Computed values

(101) surface of α-cristobalite SiO2 with a surface NH2 density of 4.9 nm⁻², reaction N-H* + Si2Cl6 → N-Si(SiCl3)Cl2* + HCl (first ligand exchange; SiCl3 = trichlorosilyl), 1.63 nm² cell by HSE06-D3(BJ)//r²SCAN+rVV10 (remark: not checked against measurements; the surface is metastable, as it has a lower form) -> ΔE_ads before reaction (negative if bound) -1.06 eV, reaction energy from separated reactants to separated products -0.39 eV, overall reaction energy at the best site found, separated reactants to separated products -0.49 eV, energy change from separated reactants to products still adsorbed on the surface -0.92 eV, energy of desorption of the gaseous product 0.53 eV
dimer-reconstructed Si(100)-(2×1) surface with each dimer atom capped by one F, etch step (*Si)2(*SiF)Si• + IF5(g) → (*Si)2(*SiF)SiF + IF4(g) (the dangling bond taking F from IF5), 1.18 nm² cell by HSE06-D3(BJ)//r²SCAN+rVV10 (remark: not checked against measurements) -> adsorption energy of the reactant in the initial state, negative when bound -0.52 eV, reaction energy from the separated reactants to the separated products -1.69 eV, reaction energy with products still adsorbed, relative to the separated reactants -2.03 eV, ΔE_des of the gaseous product 0.34 eV
Si(001) surface with a 2×1 surface unit cell and H termination, reaction GaCl3(g) + H* → GaCl2* + HCl(g) (exchange with a surface group; the two bonds swap partners) at a surface Ge atom next to Si, 2.36 nm² cell by ωB97M-V//r²SCAN+rVV10 with a CCSD(T) cluster correction (remark: not checked against measurements) -> ΔE_ads before reaction (negative if bound) -0.69 eV, reaction energy from separated reactants to separated products -0.03 eV, energy change from separated reactants to products still adsorbed on the surface -0.35 eV, energy of desorption of the gaseous product 0.33 eV
H-passivated Ge(100)-(2×1), each dimer atom bonded to one H, reaction Ge-H* + AlMe3 → Ge-AlMe2* + CH4 (ligand exchange on a hydrogen-ended surface), 1.28 nm² cell by ωB97M-V//r²SCAN+rVV10 with a CCSD(T) cluster correction (remark: not checked against measurements) -> ΔE_ads before reaction (negative if bound) -0.63 eV, reaction energy from separated reactants to separated products -0.97 eV, energy change from separated reactants to products still adsorbed on the surface -1.21 eV, energy of desorption of the gaseous product 0.24 eV
bare (110) facet of InAs, etch step HBr(g) → Br (on 1 In) + H (on 1 As) (HBr splitting its H-Br bond, starting over In and As), 1.57 nm² cell by ωB97M-V//r²SCAN+rVV10 (remark: not checked against measurements) -> adsorption energy of the reactant in the initial state, negative when bound -0.41 eV, ΔE from the separated reactants to the product -1.48 eV